Calculations on monoclinic (P21/c) ZrO2 with Al on 12.5% of the cation sites and Nb on 12.5% of the cation sites (stress-free, one quasi-random Zr24Al4Nb4O64 cell) with r2SCAN+rVV10 yield a volumetric mass density of 5.645 g/cc and an effective infrared-active mode frequency of 341 cm^-1. With r2SCAN+rVV10, we obtain for HfO2:Ti (Pca2₁, Ti on 6.25% of cation sites) ((111) film, ε_xx = ε_yy = -2%, single SQS cell (Hf30Ti2O64)) a volumetric mass density of 10.492 g/cc and an effective infrared-active mode frequency of 320 cm^-1. Calculations on Ga-substituted wurtzite Al0.67Sc0.33N (50% cation-site substitution) (fully relaxed Ga24Sc16Al8N48 supercell, one special quasi-random structure) with r2SCAN+rVV10 yield a volumetric mass density of 4.709 g/cc, an effective polar phonon frequency normal to the c axis of 557 cm^-1 and a c-axis effective polar phonon wavenumber of 477 cm^-1. Calculations on wurtzite AlN with Lu on 8.33% of the cation sites ((0001) film at -1% biaxial strain, one quasi-random Al44Lu4N48 cell) with r2SCAN+rVV10 yield a volumetric mass density of 4.152 g/cc, an effective polar phonon frequency normal to the c axis of 666 cm^-1 and a c-axis effective polar phonon wavenumber of 597 cm^-1. With r2SCAN+rVV10, we obtain for monoclinic (P21/c) HfO2 with Sc on 6.25% of the cation sites and compensating vacancies on 1.56% of the O sites (clamped to the polar phase's (111) plane at 0% biaxial strain, in its own lowest orientation, one quasi-random Hf30Sc2O63 cell) (remark: the monoclinic phase is strongly distorted) a volumetric mass density of 9.605 g/cc and an effective infrared-active mode frequency of 278 cm^-1. Calculations on the P21/c monoclinic phase of ZrO2 with Ti dopants occupying 6.25% of cation sites (epitaxially strained to the (111) plane of the polar phase at +3% biaxial strain, in its own lowest-energy orientation, single Zr30Ti2O64 SQS) with r2SCAN+rVV10 yield a volumetric mass density of 5.876 g/cc and an effective infrared-active mode frequency of 326 cm^-1. With r2SCAN+rVV10, we obtain for AlN (wurtzite), B content 4.17% and Y content 4.17% of cation sites (fully relaxed Al44B2Y2N48 supercell, one special quasi-random structure) a volumetric mass density of 3.416 g/cc, an effective polar phonon frequency normal to the c axis of 643 cm^-1 and a c-axis effective polar phonon wavenumber of 602 cm^-1. With r2SCAN+rVV10, we obtain for Pca2₁ ZrO2:N (6.25% anion-site substitution, 3.12% of O sites vacant for charge compensation) (relaxed lattice, Zr32O58N4 simulation cell) (remark: the polar phase is strongly distorted; a more distorted form of the stress-free polar phase is lower) a volumetric mass density of 5.970 g/cc and an effective infrared-active mode frequency of 290 cm^-1. With GGA-PBEsol, we obtain for random vacancies on the Ir sublattice of IrAl (space group Pm-3m) (concentration 24% on the iridium sublattice, 11.8 per 100 sites overall) a crystallographic density D_x of 11.1 g/cc and a ΔV/V_0 vs. the defect-free crystal with equal site count (uncertainty ≥ 0.5 percentage points) of -3.0 %. With r2SCAN+rVV10, we obtain for wurtzite AlN with Mg and Zr substituting for 12.5% and 12.5% of all cations, respectively, and occupying entire [0001] cation columns (relaxed lattice, Al36Mg6Zr6N48 simulation cell) a volumetric mass density of 3.621 g/cc, an effective polar phonon frequency normal to the c axis of 627 cm^-1 and a c-axis effective polar phonon wavenumber of 502 cm^-1. Calculations on antisite disorder in RuAl (space group Pm-3m) (long-range order parameter 0.91, where 1 is ordered and 0 random) with GGA-PBEsol yield a crystallographic density D_x of 7.99 g/cc and a ΔV/V_0 vs. the defect-free crystal with equal site count (uncertainty ≥ 0.5 percentage points) of 0.8 %. Calculations on monoclinic (P21/c) ZrO2 with Bi on 6.25% of the cation sites and compensating vacancies on 1.56% of the O sites (stress-free, one quasi-random Zr30Bi2O63 cell) with r2SCAN+rVV10 yield a volumetric mass density of 6.100 g/cc and an effective infrared-active mode frequency of 336 cm^-1. Calculations on solid Li2(hmds)2(C4H10O)2 (C4H10O has SMILES CCOCC) (molecular crystal, sp. gr. P-4n2, Z(primitive) = 2) with rev-vdW-DF2 yield a mass per unit volume of 1.033 g/cc, a lattice constant a of 9.641 Å and a lattice constant c of 16.707 Å. With r2SCAN+rVV10, we obtain for tetragonal (P42/nmc) Hf0.5Zr0.5O2 co-doped with La on 6.25% and Ce on 3.12% of the cation sites, with compensating vacancies on 1.56% of the O sites (fully relaxed Zr15Hf14La2CeO63 supercell, one special quasi-random structure) a volumetric mass density of 8.061 g/cc and an effective infrared-active mode frequency of 212 cm^-1. Calculations on the P21/c monoclinic phase of ZrO2 with Lu dopants at 6.25% of cation sites and charge-neutralizing O vacancies at 1.56% of sites (epitaxially strained to the (001) plane of the polar phase at -2% biaxial strain, in its own lowest-energy orientation, single Zr30Lu2O63 SQS) with r2SCAN+rVV10 yield a volumetric mass density of 6.212 g/cc and an effective infrared-active mode frequency of 365 cm^-1.